DFT results

According to DFT (r2SCAN), FrCuF3 in Pbcn (remark: the magnetic order is undecided) has a largest local moment of 0.75 μB, a saturation magnetization of 0.12 T and a min(E_non-FM) − EFM of 0.0 meV per magnetic atom.